DFT results

Within r²SCAN, Hf4Ti2Si3Ge (Cm) is found to have a mean nearest-neighbour (NN) distance of silicon for a coordination number of 9 of 2.743 angstrom and a mean nearest-neighbour (NN) distance of germanium for a coordination number of 9 of 2.676 angstrom.
Within r²SCAN, Sc2Nb2Fe2Si3Ge (Cm) is found to have a mean nearest-neighbour (NN) distance of silicon for a coordination number of 9 of 2.644 angstrom and a mean nearest-neighbour (NN) distance of germanium for a coordination number of 9 of 2.573 angstrom.
Within r²SCAN, Nb4Pd4SiGe3 (Pm) is found to have a mean nearest-neighbour (NN) distance of silicon for a coordination number of 9 of 2.599 angstrom and a mean nearest-neighbour (NN) distance of germanium for a coordination number of 9 of 2.641 angstrom.
Within r²SCAN, CoPtNi2SiGe (Imm2) is found to have a mean nearest-neighbour (NN) distance of silicon for a coordination number of 9 of 2.421 angstrom.
Within r²SCAN, Mg2Sc4Sn3Si (Amm2) is found to have a mean nearest-neighbour (NN) distance of silicon for a coordination number of 9 of 2.857 angstrom.
Within r²SCAN, Zr2Ru3NiSiGe2 (Pm) is found to have a mean nearest-neighbour (NN) distance of silicon for a coordination number of 9 of 2.581 angstrom and a mean nearest-neighbour (NN) distance of germanium for a coordination number of 9 of 2.653 angstrom.